We ran PBEsol ΔSCF on r2SCAN+rVV10 geometries on an F atom (bonded to 2 Cu of the surface; one of 2 alike) of reacted F2 (split into 2 × F (on Cu)) on Cu(100) (clean surface) (adsorbed at an areal density of 0.99/nm²) (remark: not checked against measurements; other products may be lower) and found that its core-level F 1s binding-energy shift (relative to F bonded to F in gaseous F2, after adding the adsorbate-free surface's work function) is -9.26 eV.
We ran optB88-vdW//rev-vdW-DF2 on adsorbed MoCl4 on Mo(321) with preadsorbed CH3 at 7.2 per nm² (slab area 1.11 × 10⁻¹⁴ cm² per cell) (remark: the same calculation in rev-vdW-DF2 missed its lab check on clean surfaces; the layer rearranges into a higher form than its reference, and a lower one may exist; an adsorbed state may be short-lived; the search may have missed a lower arrangement of the layer) and found that its adsorption energy (negative if bound) is -3.05 eV.
We ran LAK ΔSCF on r2SCAN geometries on an O atom (of a hydroxyl; neighbours Ga at 1.90 Å (which has 5 O), In at 2.22 Å (6 O), In at 2.54 Å (4 O); H at 0.977 Å; 0.98 Å from the defect) at interstitial H (charge -1; as a hydroxyl; nearest metals Ga at 2.3 Å, In at 2.7 Å, In at 2.8 Å, In at 3.1 Å and Ga at 3.2 Å) in amorphous In-Ga-Zn oxide (In:Ga:Zn = 2:3:1) (remark: a learned potential made the glass; it may ionize in a larger cell; metals trap two of the electrons, and in HSE06 such forms are almost never as stable as charge +1; without the cell's charged background, about 0.2 eV higher per unit of positive charge) and found that its core-level O 1s binding-energy shift (relative to its element's mean in the defect-free film) is 1.78 eV.
We ran HSE06 on r2SCAN geometries on an extra Rh atom in organosilicate glass (SiCOH) with one methyl group to three Si (Fermi level at mid-gap) (remark: not checked against measurements; the glass is a bond-switching model) and found that its most stable charge state is 0.00 e.
We ran r2SCAN+rVV10 on one N2 molecule in amorphous-phase GeSe (at rest in the lowest-energy site of one cell, centered 2.22 Å from the nearest atom of the pristine glass, shortest contact N–Ge 2.95 Å) (remark: a learned potential made the glass; bonds of the glass change) and found that its harmonic wavenumber of the guest with the glass held still (highest mode) is 2430 cm-1, its harmonic wavenumber of the guest with the glass held still (2nd highest mode) is 190 cm-1, its harmonic wavenumber of the guest with the glass held still (3rd highest mode) is 170 cm-1, its harmonic wavenumber of the guest with the glass held still (4th highest mode) is 120 cm-1, its harmonic wavenumber of the guest with the glass held still (5th highest mode) is 100 cm-1 and its harmonic wavenumber of the guest with the glass held still (6th highest mode) is 70 cm-1.
When Zn on Si's site next to interstitial Co in diamond cubic Si (space group Fd-3m) (charge -1, spin 1, about C3v symmetry, nucleus: Si with 4 Si at 2.35 to 2.36 Å, 4.6 Å from the atom with the most spin, mean of 3 alike) is calculated with DD-PBE0 on HSE06 geometries (remark: the isotropic part lacks core polarization), the isotropic ²⁹Si hyperfine coupling a is -3.95 MHz and the axial ²⁹Si hyperfine coupling b (A∥ = a + 2b) is -0.60 MHz.
When the band of the Mo-Cl stretch of Cl bonded to Mo (one mode per cell) at the reacting site before the step O-H* + O-MoO2Cl* → (O)2MoO2* + HCl (earlier: MoO2Cl2 binds at O-H and loses Cl as HCl) on hydroxylated monoclinic HfO2(001) (bridging OH density 7.6 nm⁻²) (computational cell 1.1 nm² in area) is calculated with GGA-PBEsol (remark: not checked against measurements; less sure, as it couples to atoms that were held), the infrared intensity (per cell, field normal to the surface) is 11 km/mol.
We ran r2SCAN+rVV10 on nonpolar orthorhombic Pbcn HfO2 co-doped with 12.5 cat.% Al and 6.25 cat.% Si and charge-compensated by vacancies on 3.12% of the oxygen sites (fully relaxed, single Hf26Al4Si2O62 SQS) (remark: not checked against measurements) and found that its shortest edge of the pseudocubic cell is 4.885 Å, its middle edge of the pseudocubic cell is 5.078 Å and its longest edge of the pseudocubic cell is 5.490 Å.
When a substitutional lanthanum impurity at the hafnium site in zircon-type hafnium silicate (μ_tot(q = +1) = 2 μB, μ_tot(q = 0) = 1 μB) is calculated with r²SCAN (remark: less sure for a partly filled level; one charge would lose its carrier to a band; depends on the cell's size), the mass-weighted displacement ΔQ between the charge states (+1/0) is 0.44 amu^½ Å and the largest displacement of an atom between the charge states (+1/0) is 0.01 Å.
When P_W in a-Ru46W28N26 (mean of the per-site values) is calculated with r²SCAN (remark: not checked against measurements; a learned potential made the glass; only 2 sites gave a value; sites were chosen for an easy hop of the host's atom), the barrier to hop into a neighbouring W vacancy is 1.59 eV.
We ran r2SCAN-D4//ωB97X-D3(BJ) on the reactant complex of the gas-phase protolysis MoCp2Cl2 + CH3OH → Mo(CH3O)Cp2Cl + HCl (calculated as a singlet) (remark: not checked against measurements) and found that its enthalpy at 298 K relative to the separated reactants is -40.1 kJ/mol.
When an O atom (bonded to 3 Ga; 2.84 Å from the defect) at an O vacancy holding two H (charge +2; as one H on metal and a hydroxyl; the missing O was bonded to 3 Ga; nearest metals Ga at 1.8 Å, Ga at 2.1 Å, Ga at 2.1 Å, Ga at 3.1 Å and Ga at 3.6 Å) in amorphous In-Ga-O with In:Ga = 1:5 is calculated with LAK on r2SCAN geometries (remark: such values missed their lab check; a learned potential made the glass; the sign means little, as η is near 1), the quadrupole coupling C_Q of ¹⁷O is 3.84 MHz.
When the calcium-carbon pair (Ca_Al–C_N) in wurtzite aluminum nitride (charge -1, spin 1/2, about C3v symmetry, nucleus: N with 3 Al at 1.82 to 1.84 Å and 1 Ca at 2.19 Å, 3.59 Å from the atom with the most spin, mean of 3 alike) is calculated with PBEsol on HSE06 geometries, the isotropic ¹⁴N hyperfine coupling a is 0.41 MHz, the axial ¹⁴N hyperfine coupling b (A∥ = a + 2b) is 0.39 MHz, the quadrupole coupling eQVzz/h of ¹⁴N is -1.07 MHz and the net spin on the atom (in its Voronoi cell) is 0.006 electrons.
We ran r²SCAN on an intact Si-N bond near the Si3N4/Si interface on the (001) face (1.8 Å into the amorphous Si3N4 from interface 1, total charge 0, reaction: among the atoms of Si-N + H2, a step that breaks H-H and forms Si-H, Si-H and N-H) (remark: one path at one site in one model; a more direct path may be much lower; not checked against measurements) and found that its forward barrier is 1.66 eV and its reverse barrier is 0.57 eV.
We ran PW6B95-D3(BJ)//ωB97X-D3(BJ) on the encounter complex for gas-phase conversion of Nb(CH3O)5 and AlCl3 into Nb(CH3O)4Cl and Al(CH3O)Cl2 by ligand exchange (calculated as a singlet) (remark: not checked against measurements) and found that its enthalpy at 298 K relative to the separated reactants is -184.7 kJ/mol.
We ran RPBE on Ti diffusion along the [1-100] symmetric tilt boundary with a (11-22) boundary plane in hcp Ru (remark: the same calculation in r2SCAN missed its lab check) and found that its migration barrier of the pair of substitutional Ti and a vacancy on Ru sites (along [1-100]) is 1.89 eV and its migration barrier of the pair of substitutional Ti and a vacancy on Ru sites (along [11-2-3]) is 1.34 eV.
We ran r²SCAN on a free-standing 1.17 nm thick (10-10) film of Pd2Al3 (space group P-3m1) (10 atomic layers, both faces Al-terminated, 300 K, current along [1-210]) (remark: not checked against measurements) and found that its ballistic conductance per width is 6.64 G₀/nm, its ballistic conductance per cross-sectional area is 0.440 ×10¹⁵ S/m², its ratio to the bulk's ballistic conductance per area is 0.818 and its ratio to the bulk's conductivity (at the same constant relaxation time) is 0.711.
When an S atom (in F3S; bonded to 3 F, and to Ge of the surface) of reacted SF6 (split into F3S (on Ge), F (on Ge) and 2 × F (on Si)) on bare Si0.5Ge0.5(100), with buckled dimers (p(2×2)) (coverage 0.82 per nm²) is calculated with r2SCAN ΔSCF on r2SCAN+rVV10 geometries (remark: not checked against measurements; one random arrangement of the alloy; other products may be lower; less sure, as electrons probably drifted into a level that the hole pulls down), the core-level S 2p3/2 binding-energy shift (relative to S bonded to 6 F in gaseous SF6) is -8.98 eV and the final-state (screening) part of the S 2p3/2 shift (relative to S bonded to 6 F in gaseous SF6) is -3.11 eV.
When the oxygen-hafnium pair (O_i–Hf_In) in IGZO (InGaZnO4) (space group P2/m, #10) (cations ordered, In site, first shell of 6 O with mean distance 2.19 Å, m_tot = 1 μB at q = +2 and 0 μB at q = +1) is calculated with HSE (remark: from an extrapolated curve; such barriers missed their lab check, and real ones can be far lower), the Marcus capture barrier (electron capture at charge +2) is 0.22 eV and the Marcus capture barrier (hole capture at charge +1) is 0.13 eV.
We ran HISS on a C dangling bond (backed by three Si, a C adatom over a second-layer C) with added NH2 near the interface of SiO2 on the polar faces of 4H-SiC (0.4 Å deep in amorphous SiO2 measured from interface 1, SiO2 on the (0001) Si face of 4H-SiC) (remark: one site in one model; a lower structure may be missing; the passivant also bonds to other atoms; the defect moves or rebonds away from this site; the same calculation in HSE06 missed its lab check) and found that its transition level above valence band of 4H-SiC (+2/+1) is 1.36 eV.
When one Ne atom in amorphous-phase HfAl2O5 (at one cell's bottleneck, in a ring of 2 Al, 2 Hf and 4 O atoms, centred 1.65 Å from the nearest atom of the undisturbed glass, closest contact Ne to Al 2.15 Å) is calculated with r2SCAN+rVV10 (remark: a learned potential made the glass), the length of the hop over the barrier is 4.7 Å, the largest net move of an atom of the glass in the hop over the barrier is 0.2 Å, the barrier of that single hop from its shallower side (at coarser settings) is 1.84 eV and the barrier of that single hop from its deeper side (at coarser settings) is 2.31 eV.
We ran r2SCAN+rVV10 on the etch step *InCl2 + Cl2(g) → *InCl2-Cl + Cl (on 1 P), where Cl is shared with In (Cl2 splitting its Cl-Cl bond; once the site has reacted with 2 Cl2) on clean InP(110) (periodic surface cell, 1.47 nm² in area) (remark: not checked against measurements; a barrierless path may exist; a higher saddle may lie on the way; a lower path may exist; the reference surface relaxed to a lower form; the saddle covers only a later part of the step; the saddle covers only part of the step) and found that its reverse barrier is 0.17 eV.
When MoO2Cl2* → MoOCl2* + O* on Cl-precovered, Si-terminated tetragonal MoSi2(112) (4.8 Cl/nm²) (slab area 1.24 × 10⁻¹⁴ cm² per cell) is calculated with rev-vdW-DF2 (remark: this method missed its lab check on clean surfaces' barriers; the surface itself rearranges; the layer rearranges into a higher form than its reference, and a lower one may exist; the saddle has no imaginary mode on a rigid slab), the activation barrier from the adsorbed reactant is 0.33 eV.
We ran harmonic transition-state theory on r2SCAN+rVV10//rev-vdW-DF2 on the reaction HI* + O* → OH* + I* on Si-terminated ZrSi2(021) (axes c < a < b) (remark: the same calculation in rev-vdW-DF2 missed its lab check on barriers) and found that its log10 of the forward rate constant in s⁻¹ (200 °C, per site at unit coverages) is 9.8, its log10 of the forward rate constant in s⁻¹ (300 °C, per site at unit coverages) is 10.2, its log10 of the forward rate constant in s⁻¹ (400 °C, per site at unit coverages) is 10.5 and its log10 of the backward rate constant in s⁻¹ (300 °C, per site at unit coverages) is -2.8.
We ran TASK on W_Ga with an additional H near the a-SiO2/a-InGaZnO4 interface, model 2 (1.8 Å from interface 1 on the amorphous InGaZnO4 side) (remark: one site in one model; shallow levels aren't counted; the passivant doesn't stay bonded at the defect; includes a wider rearrangement of the stack) and found that its stable charge with the Fermi level at the VBM of amorphous InGaZnO4 is 4 e and its stable charge with the Fermi level at the CBM of amorphous InGaZnO4 is 0.00 e.
When P on O's site in free-standing monolayer BiOCl is calculated with HSE (remark: not checked against measurements), the formation energy when neutral (from black P and O2 gas) is 5.70 eV.
We ran RPBE//rev-vdW-DF2 on the reaction CoCp(CO)2* → Co(cyclo[CCHCHCHCH])(CO)2* + H* on Co/Si-terminated CoSi(100) precovered with 5.1 I per nm² (slab area 1.56 × 10⁻¹⁴ cm² per cell) (remark: the barrier may be too high, as the path starts above the reactants' lowest state) and found that its energy of the transition state relative to the gas-phase reactant is 2.84 eV and its energy of the transition state less that on the clean surface, both relative to the gas is 3.30 eV.
We ran PBE0-D3(BJ)//ωB97X-D3(BJ) on the homogeneous gas-phase protolytic reaction between WO(OH)2Cl2 and H2O producing WO(OH)3Cl and HCl (remark: the same calculation in ωB97M-V missed its lab check on transition metals' reaction enthalpies) and found that its reaction enthalpy at 298 K is 16.0 kJ/mol.
When Zn adatom on free-standing monolayer 2H-MoS2 is calculated with rev-vdW-DF2 (remark: not checked against measurements), the binding energy of the free neutral atom to the sheet (positive if bound) is 0.16 eV.
We ran r2SCAN-D4//ωB97X-D3(BJ) on the pre-reactive complex in the gas-phase insertion reaction of RhCl(PF3)2 with SiCl2 to give Rh(SiCl3)(PF3)2 (calculated as a singlet) (remark: not checked against measurements) and found that its enthalpy at 298 K relative to the separated reactants is -134.0 kJ/mol.
When the reaction Si-O + HBr → Si-Br + H-O of one molecule with one Si-O bond in carbon-doped oxide (SiCOH) with one CH3 for every three Si (amorphous Si30C10O55H30 model) (at one 1.63 Å bond selected for a low product energy, attacked Si coordinated by 3 O and 1 C, leaving O by 2 Si, Si–O–Si angle 151°) is calculated with r2SCAN+rVV10 (remark: this method missed its lab check on reaction energies; the glass is a bond-switching model), the reaction energy (from the free gas and the empty glass, negative if favourable) is -0.34 eV.
When polar orthorhombic (Pca21) Hf0.5Zr0.5O2 with La on 3.12% of the cation sites and H on 1.56% of the anion sites (unstressed, one Zr16Hf15LaO63H SQS, +P to −P along the lowest unconstrained path located, 32 f.u. switched) is calculated with r²SCAN (remark: not checked against measurements), the switching barrier is 61.6 meV per formula unit.